Simulation summary

GGA-PBEsol gives a B$_{\mathrm{C}}$ center in Ge$_2$Si$_5$C (Amm2) (1 out of 4) a DOS within ~0.4 eV of E$_F$ of 0.138 states/eV per atom. rev-vdW-DF2 gives a freestanding sheet of AsP$_5$ (Cm) (N = 2 layers) a cleavage energy of 0.48 J/m^2. r²SCAN predicts that a Sb$_{\mathrm{Ag}}$ center in 2H delafossite AgAlO$_2$ (1 out of 8) has an a of 2.878 Å, a unit-cell parameter c of 12.42 Å, a mean dopant-site bond length (CN = 2) of 2.198 Å and a ΔV$_{atom}$/V$_{atom}$ of 1.133 %. GGA-PBEsol gives the IrIn$_2$O$_6$ (001) surface (P4$_2$/mnm) (19.7 Å thick layer) a total magnetic moment per atom of 0.03 μB/atom. LDA+U predicts that a Pt$_{\mathrm{Ni}}$ center in SrNi$_2$F$_6$ (P$\bar{3}$1m) (1 out of 6) (remark: doubtful) has a calculated largest spacing between adjacent energy levels near the Fermi level of 1.430 eV. r2SCAN+D3(BJ) predicts that a Nb$_{\mathrm{Ti}}$ center in TiSnS$_2$Se$_2$ (P$\bar{3}$m1) (1 out of 4) has an a of 3.636 Å, a unit-cell parameter c of 11.94 Å, a mean dopant-site bond length (CN = 6) of 2.506 Å and a ΔV$_{atom}$/V$_{atom}$ of 0.180 %. r²SCAN predicts that a v$_{\mathrm{Ag}}$ (q = 0) center (next to 11 Ag and 1 Sc) in ScAg$_8$ (I4/mmm) (calculated in a cell of 27 atoms) has a DOS within ~0.4 eV of E$_F$ of 0.462 states/eV per atom. HSE gives the TlCdInBr$_6$ (11$\bar{2}$0) surface (P312) (3.5 Å thick layer) a calculated smallest direct gap of 4.555 eV. GGA-PBEsol gives Gd substituting for La in K3LaF6 (C2/m) (1 in 4) a calculated largest spacing between adjacent energy levels near the Fermi level of 4.532 eV and a calculated occupied-unoccupied gap of 4.532 eV. GGA-PBEsol gives the HfTe$_2$Cl$_2$ (001) surface (C2/m) (12.9 Å thick layer) a surface energy γ of 0.05 J/m^2. DD-r2SCANH predicts that YLuO$_3$ (R3c) has a calculated largest spacing between adjacent energy levels near the Fermi level of 7.143 eV and a calculated occupied-unoccupied gap of 7.143 eV. PET-MAD-S 1.6+D3(BJ) (machine-learned potential) predicts that Sn$_2$Ge$_2$S$_3$Se$_5$ (Pm) (remark: without LO-TO splitting) has a highest Γ-point phonon frequency of 331 cm^-1. MACE-MPA-0 (machine-learned potential) gives the NaAg$_2$Cl$_3$ (110) surface (I4/mmm) (11.0 Å thick layer) a surface energy γ of 0.14 J/m^2. GGA-PBEsol gives the (110) surface of Hf4NiGe4 (C2/m) (13.8 Å film) a surface energy γ of 2.25 J/m^2. GGA-PBEsol gives the Hf$_3$RhCo$_2$ (100) surface (Cmmm) (9.0 Å thick layer) a surface energy γ of 1.73 J/m^2. PET-MAD-S 1.6 (machine-learned potential) gives YLuF$_6$ (Fm$\bar{3}$m) a Hill shear modulus of 30.03 GPa, an aggregate Young's modulus Y (VRH) of 80.28 GPa, an ω$_{max}$(Γ) of the simulation cell of 602.7 cm^-1, a ΔH$_{mix}$ relative to LuF$_3$ (Pm$\bar{3}$m) and YF$_3$ (Pm$\bar{3}$m) of 2.846 meV per atom and a ν (Hill average) of 0.337. MACE-MPA-0 (machine-learned potential) predicts that a H$_{\mathrm{i}}$ (q = 0) center in Mn$_6$CN$_2$ (P$\bar{3}$1m) (27-atom supercell, referenced to the pure elements) has a formation energy E$_f$ of 0.03 eV. MACE-MPA-0 (machine-learned potential) predicts that a Ca$_{\mathrm{i}}$ (q = 0) center in BaCaGa (P4/nmm) (24-atom supercell, referenced to the pure elements) has a formation energy E$_f$ of 0.82 eV. r²SCAN predicts that an O$_{\mathrm{C}}$ center (site 1 of 2) in Nb$_2$VCN$_2$ (Pm) (1 out of 4) has a DOS within ~0.4 eV of E$_F$ of 0.363 states/eV per atom. GGA-PBEsol predicts that Sr3In2P4 (Pnnm) has a formation energy per atom of -0.84 eV per atom. HSE predicts that Nb2O3 (C2/c) has a DOS within ~0.4 eV of E$_F$ of 0.156 states/eV per atom. r²SCAN predicts that a Se$_{\mathrm{S}}$ center (next to 5 Cd and 1 Sn) in Cd$_3$SnS$_4$ (P4/mmm) (1 out of 16) has a DOS within ~0.4 eV of E$_F$ of 0.100 states/eV per atom. r²SCAN predicts that the CdZn$_4$SeTe$_4$ (11$\bar{2}$0) surface (R3m) (4.3 Å thick layer) has a surface energy γ of 0.22 J/m^2. r²SCAN gives a neutral N vacancy in Zr8C4N3O (R-3m) (32-atom cell, from the pure elements) a formation energy E$_f$ of 3.53 eV. HSE predicts that a v$_{\mathrm{Sc}}$ (q = 0) center (site 1 of 4) in Y$_2$Sc$_5$GaN$_8$ (C222) (32-atom supercell, referenced to the pure elements) (remark: doubtful: it includes the strain energy of another functional's geometry) has a formation energy E$_f$ of 10.22 eV. EV93 gives Rh$_2$CoCu$_2$Al$_5$ (Amm2) a DOS within ~0.2 eV of E$_F$ of 0.372 states/eV per atom, an electron spin polarization in an energy window around E$_F$ of 4.46 % and a largest atomic spin magnetic moment of 0.550 μ_B. r²SCAN predicts that a Cd$_{\mathrm{Zn}}$ (q = 0) center (site 1 of 2) in CdHgZnS$_3$ (Pmm2) (calculated in a cell of 24 atoms) has a calculated largest spacing between adjacent energy levels near the Fermi level of 1.045 eV and a calculated occupied-unoccupied gap of 1.045 eV. HSE12s gives the HfZr$_2$Ag (110) surface (P4/mmm) (11.1 Å thick layer) a work function φ of 3.81 eV. GGA-PBEsol predicts that the (110) surface of Hf2Nb2CN3 (P2/m) (5.3 Å film) has a work function φ of 3.71 eV. optB88-vdW gives Ca$_6$TaO$_8$ (Fm$\bar{3}$m) a DOS within ~0.4 eV of E$_F$ of 0.313 states/eV per atom. r2SCAN+D3(BJ)-ATM gives a freestanding sheet of ordered Hf$_{0.6}$Zr$_{0.4}$Se$_2$ (C2/m) (1 ML) a calculated smallest direct gap of 0.854 eV. r2SCAN+SOC predicts that a neutral H interstitial in BaMg4In8 (C2/m) (26-atom cell) has a DOS within ~0.4 eV of E$_F$ of 0.359 states/eV per atom.